DFT results

Compound, Symmetry, Method, Calculated band gap [eV]
IrCoSrGe₂, "F222, orthorhombic", PBEsol+DMFT, 0.00